Simulation summary

According to r2SCAN meta-GGA, ScCuGe (space group P63mc) has an imaginary part of the interband dielectric function at 0.5 eV of 2.2, an imaginary part of the interband dielectric function at 0.75 eV of 7.3, an imaginary part of the interband dielectric function at 1 eV of 18, an imaginary part of the interband dielectric function at 1.25 eV of 15, an imaginary part of the interband dielectric function at 1.5 eV of 14 and an imaginary part of the interband dielectric function at 2 eV of 38.

At the r2SCAN+rVV10 level, Sr6Sn2ON (space group Fm-3m) shows an imaginary part of the interband dielectric function at 3 eV of 8.0 and an imaginary part of the interband dielectric function at 5 eV of 5.5.

According to r2SCAN meta-GGA, NbPt6Zn (space group P4/mmm, #123) has an imaginary part of the interband dielectric function at 3 eV of 25 and an imaginary part of the interband dielectric function at 5 eV of 7.2.

At the r2SCAN meta-GGA level, Zr4GaGe7 (space group I-4m2, #119) shows an imaginary part of the interband dielectric function at 3 eV of 22 and an imaginary part of the interband dielectric function at 5 eV of 13.

According to r2SCAN meta-GGA, ErRh2Si2 (space group I4/mmm, #139) has an imaginary part of the interband dielectric function at 3 eV of 9.5 and an imaginary part of the interband dielectric function at 5 eV of 7.1.

According to r2SCAN meta-GGA, Mg6RhIn2 (space group P-62m) has an imaginary part of the interband dielectric function at 3 eV of 12 and an imaginary part of the interband dielectric function at 5 eV of 2.3.

At the r2SCAN meta-GGA level, Mg2PdPt5 (space group Pbam) shows an imaginary part of the interband dielectric function at 3 eV of 11 and an imaginary part of the interband dielectric function at 5 eV of 4.7.

At the r2SCAN meta-GGA level, Y2Co3Si (space group R-3m, #166) shows an imaginary part of the interband dielectric function at 0.5 eV of 64, an imaginary part of the interband dielectric function at 0.75 eV of 58, an imaginary part of the interband dielectric function at 1 eV of 47, an imaginary part of the interband dielectric function at 1.25 eV of 33, an imaginary part of the interband dielectric function at 1.5 eV of 25 and an imaginary part of the interband dielectric function at 2 eV of 18.